Simulation summary

When interstitial Ni in wurtzite AlN (space group P63mc) (charge +1, 1 unpaired electron) is calculated with HSE06, the 3rd to 4th shortest Ni–Al interatomic distance is 2.30 Å, the Ni–Al stretching force constant for the 3rd to 4th nearest Al atoms is 6.3 eV/Å², the 4th shortest Ni–N interatomic distance is 2.35 Å, the spring constant along the line from nickel to the 4th closest nitrogen atom is -0.3 eV/Å², the interatomic distance r between Ni and its 5th–6th closest Al atoms is 2.39 Å and the bond-stretching force constant k between Ni and its 5th through 6th closest Al atoms is 4.7 eV/Å².